[DFT (r2SCAN)] CrNi3B4 in #25: volume per atom = 8.0 Å³ per atom
[DFT-PBE] YZrPd2 in #225: ρ = 8.07 g/cm³, E_compound − E_competing phases = 102 meV per atom, atomisation energy per atom = 5.13 eV per atom, DOS at the Fermi level = 0.88 per eV per atom
[DFT (r2SCAN)] LaNi6P2 in #63: magnetic moment = 0.00 Bohr magnetons per atom
[r2SCAN+rVV10] Ag2CrO2 in #164: highest magnetic moment on any atom = 2.30 Bohr magnetons, μ_0M_s = 0.50 T, absolute value of the spin polarization at EF = 84 %, energy of the lowest non-ferromagnetic order relative to the ferromagnetic state = 5 meV per magnetic atom
[r2SCAN+U] Cs2Co2O5 in #12: highest magnetic moment on any atom = 2.77 Bohr magnetons, μ_0M_s = 0.00 T, energy of the lowest non-ferromagnetic order relative to the ferromagnetic state = -466.3 meV per magnetic atom
[DFT (r2SCAN)] SrIn4 in #58: formation energy per atom = -0.29 eV per atom
[DFT (r2SCAN)] NaPF6 in P-31c: ρ = 2.83 g/cm³, E_compound − E_competing phases = -124 meV per atom, atomisation energy per atom = 4.17 eV per atom; vs measured: NaPF6 (Fm-3m): density = 2.369 g/cm³ (298 K)
[r2SCAN+rVV10] α-PbO2-type manganese difluoride: formation energy per atom = -2.91 eV per atom; vs measured: MnF2 (P42/mnm): formation enthalpy = -189 kcal/mol (single crystal, 298 K)
[DFT (r2SCAN)] Zr8O3 in #139: shear elastic modulus = 62 GPa, Young's modulus (Y) = 164 GPa
[hybrid DFT (HSE06)] K2MnO2 in #71: formation energy per atom = -1.37 eV per atom
[DFT (r2SCAN)] spinel Mn2FeO4 in #141: highest magnetic moment on any atom = 3.56 Bohr magnetons, μ_0M_s = 0.62 T, absolute value of the spin polarization at EF = 100 %, energy of the lowest non-ferromagnetic order relative to the ferromagnetic state = -246 meV per magnetic atom; vs measured: Mn2FeO4 (spinel): saturation moment per atom = 0.221 μB
[DFT (r2SCAN)] Cu5ScS4 in P-42m: high-frequency dielectric constant ε∞ (r2SCAN) = 8.84